RuO(C2H5)F3(ads) → RuOF3(ads) + C2H5(ads) on Ru(0001) / harmonic transition-state theory on optB88-vdW//rev-vdW-DF2 (remark: the same calculation in rev-vdW-DF2 missed its lab check on barriers; further bonds break past the saddle) / log10 of the forward rate constant in s⁻¹ (200 °C) 7.3 / log10 of the forward rate constant in s⁻¹ (300 °C) 8.3 / log10 of the forward rate constant in s⁻¹ (400 °C) 9.1 / log10 of the backward rate constant in s⁻¹ (300 °C, per site at unit coverages) 6.6
elementary step CHCHO* + * → C2H2* + O* on Mo(110) / harmonic transition-state theory on RPBE//rev-vdW-DF2 / log10 of the forward rate constant in s⁻¹ (200 °C) 12.1 / log10 of the forward rate constant in s⁻¹ (300 °C) 12.3 / log10 of the forward rate constant in s⁻¹ (400 °C) 12.4 / log10 of the backward rate constant in s⁻¹ (300 °C, per site at unit coverages) -8.2
the reaction RhCp(CO)2* + H* → Rh(CO)2* + CpH* on Rh(111) precovered with 5.1 H per nm², 1.57 nm² cell / harmonic transition-state theory on optB88-vdW//rev-vdW-DF2 (remark: the same calculation in rev-vdW-DF2 missed its lab check on clean surfaces' barriers; only an estimate, as no saddle converged; may be too fast, as any rise to the separated fragments isn't counted) / log10 of the forward rate constant in s⁻¹ (200 °C, per site at unit coverages) -6.6 / log10 of the forward rate constant in s⁻¹ (300 °C, per site at unit coverages) -3.2 / log10 of the forward rate constant in s⁻¹ (400 °C, per site at unit coverages) -0.8